Al2Sc2YN5 in R3m, neutral vacancy on the scandium sublattice (V_Sc) (site 1 of 2), 40-atom supercell | DFT (PBEsol) | mean outward shift of the defect site's first shell of neighbours 0.125 Å | largest shift of a host atom 0.131 Å
LaH2F in P6/mmm, neutral vacancy on the fluorine sublattice (V_F), 32-atom supercell | DFT (PBEsol) | mean outward shift of the defect site's first shell of neighbours 0.045 Å | largest shift of a host atom 0.417 Å
SiGe7 in R3m, neutral vacancy on the germanium sublattice (V_Ge) (site 1 of 3), (111)-oriented, in-plane biaxial strain of +1.6%, supercell size 32 atoms | DFT (PBEsol) | mean outward shift of the defect site's first shell of neighbours -0.197 Å | largest shift of a host atom 0.370 Å
AlGaNa2O4 in C2/m, neutral antisite gallium on the aluminum sublattice (Ga_Al), 32-atom supercell | DFT (PBEsol) | mean outward shift of the defect site's first shell of neighbours 0.059 Å | largest shift of a host atom 0.061 Å